Simulation summary

With r2SCAN+rVV10, we obtain for a shorted capacitor of wurtzite Al0.67Sc0.33N (0001) between a platinum (111) bottom electrode and a gold (111) top electrode (8 cation planes thick, ordered alloy with zigzag chains of the rarer cation, fcc Pt and fcc Au strained to fit the film, abrupt single-domain model, polarized toward the top interface, at the interface that the polarization points away from) (remark: not checked against measurements) an areal density of contacts from the film's Al to the electrode's Pt of 21.7 per nm², a shortest length of contacts from the film's Al to the electrode's Pt of 3.01 Å and a mean length of contacts from the film's Al to the electrode's Pt of 3.04 Å.